MACE-MPA-0 (machine-learned potential) run on Ni2HfGe2 [I4/mmm, #139] finished: E_form = -0.49 eV per atom
rSCAN run on CrTiCN [R3m, #160], at a pressure of 7.5 GPa finished: mean atomic volume = 9.2 Å3/atom
r²SCAN run on Sc2AlN3 [C2/c, #15] finished: mean atomic volume = 10.4 Å3/atom
HSE06 run on Ti2MoVN4 [P3m1, #156] (remark: doubtful) finished: mean atomic volume = 9.6 Å3/atom
HLE17 run on RuCu8 [I4/mmm, #139] finished: electronic DOS in a window of about ±0.2 eV centered on the Fermi energy = 0.531 states/eV per atom
HSE12 run on Cu3In [I4/mmm, #139], in the unit cell of Cu3Al finished: calculated band gap = 0.00 eV
GGA-PBEsol run on KScO2 [R3m, #160] finished: E_form = -2.83 eV per atom
GGA-PBEsol run on In4PAsSb2 [R3m, #160] finished: lowest zone-center optical phonon frequency (negative if imaginary) = 27.86 cm^-1
HSE06 run on LaO2 [C2/m, #12] finished: calculated minimum direct energy gap = 5.492 eV
LDA run on Ba4AsTe2I [I4/mmm] finished: directionally averaged hole effective mass (harmonic mean) = 0.451 m0
r²SCAN run on Y4SbP2Se [P2/m, #10] finished: density ρ = 5.165 g/cm3, avg. NN distance rNN = 2.872 Å, unit-cell parameter a = 7.116 Å, length of lattice vector b = 4.108 Å, lattice parameter c = 7.200 Å, lattice parameter β (conventional cell) = 109.2 deg
HSE06 run on RuSn2 [I4/mcm, #140], under biaxial strain of +2% in the (110) plane finished: calculated band gap = 0.00 eV
GGA-PBEsol run on NbPd2Zn [Fmmm, #69], in the unit cell of VPd2Zn finished: avg. NN distance rNN = 2.676 Å, mean bond length between the Nb site and its 12 nearest neighbours = 2.699 Å
PET-OMat-S (machine-learned potential) run on Sc4S3O3 [C2, #5] finished: K0 = 91 GPa
HSE06 run on CdGaSbSe [R3m, #160], under biaxial strain of -3% in the (0001) plane finished: calculated minimum direct energy gap = 0.800 eV, strain-induced change in total energy = 19.06 meV/atom, ⟨σ∥⟩ (tension positive) = -3.500 GPa
HSE06 run on InGa2AlAs4 [Amm2, #38] finished: calculated band gap = 1.14 eV
r²SCAN run on Y2CdCu [P4/mmm, #123] finished: electronic DOS in a window of about ±0.2 eV centered on the Fermi energy = 0.683 states/eV per atom, average vF = 3.744 10⁵ m/s, directionally averaged bare plasma frequency = 3.976 eV, free-carrier plasma energy in the ab plane = 3.808 eV, c-axis Drude plasma frequency = 4.294 eV, (ρλ)_avg over directions = 15.00 10⁻¹⁶ Ω m²
r²SCAN run on KRbS [P63/mmc, #194] finished: E_form = -1.14 eV per atom
HSE06 run on Sc6GaN7 [Immm, #71] (remark: without LO-TO splitting) finished: top zone-centre optical mode = 699 cm^-1
PET-OMat-S (machine-learned potential) run on Zr2VIn3 [R-3m, #166] finished: mean atomic volume = 21.3 Å3/atom
PET-OMAD-S (machine-learned potential) run on Ca2SnTe3 [Immm] finished: Hill-averaged shear modulus GH = 24.57 GPa, Young's modulus E in the Hill approximation = 60.95 GPa, Poisson's ratio (Hill) = 0.241, aggregate compressional wave velocity VP = 3.743 km s⁻¹, transverse elastic wave velocity in the polycrystal = 2.188 km s⁻¹, ΘD (elastic) = 229.0 K
r²SCAN run on Cs2BiOF5 [I4mm, #107] finished: density ρ = 4.786 g/cm3, avg. NN distance rNN = 2.289 Å, mean bond length between the Bi site and its 6 nearest neighbours = 2.045 Å
EAM (force field) run on TaPtAl [Imma, #74] finished: mean atomic volume = 16.7 Å3/atom
SCAN run on ordered AlP0.6Sb0.4 [I-4m2, #119] finished: mean atomic volume = 23.7 Å3/atom
r2SCAN+rVV10 run on In4Al3GaO12 [P-1, #2] finished: mean atomic volume = 9.9 Å3/atom
HSE06 run on BaCdGaGe2 [I-4m2, #119] (remark: doubtful: it includes the strain energy of another functional's geometry) finished: E_form = -0.34 eV per atom
DD-PBE0+SOC run on Be2CdZn3Te6 [P3m1, #156], under +1.5% shear between [1-100] and [11-20] finished: calculated minimum direct energy gap = 1.818 eV
r²SCAN run on Au2Cu2SnSb [I4mm], -1% biaxial strain in the (001) plane (remark: without LO-TO splitting) finished: top zone-centre optical mode = 170 cm^-1
r²SCAN run on Sc6Sn2C [Fm-3m, #225] finished: mean atomic volume = 20.7 Å3/atom
r²SCAN run on Ba2SrAs2 [P-3m1], -0.75% biaxial strain in the (0001) plane finished: strain-induced change in total energy = 0.707 meV/atom, ⟨σ∥⟩ (tension positive) = -0.400 GPa
GGA-PBEsol run on LaFeCoP2 [I-4m2] finished: calculated band gap = 0.00 eV
MACE-MPA-0 (machine-learned potential) run on HgSc4As4S [R3m, #160] finished: mean atomic volume = 28.9 Å3/atom